At the PBEsol level, neutral antisite La on the Zn sublattice (8-fold site) in La₂Au₃Zn₆ intermetallic (P31m) (33-atom cell, from the pure elements) (remark: doubtful) shows a defect formation enthalpy ΔH_f of 1.00 eV.
At the HSE12 level, the (101) face of copper aluminum diselenide (P4₂/m) (8.3 Å film) shows an electron affinity (EA) of 3.35 eV.